When interstitial Ni at a vacancy Frank partial dislocation in Si (#227) (Burgers vector 1/3⟨111⟩, line along ⟨110⟩, fault plane (111), core structure: 5/7 ring, with every atom fourfold, one defect per 15.4 Å of line) is calculated with dielectric-dependent r2SCAN hybrid on r2SCAN geometries (remark: the same calculation in r2SCAN missed its lab check), the dislocation binding energy of the defect with charge 0, positive if attractive is 0.68 eV.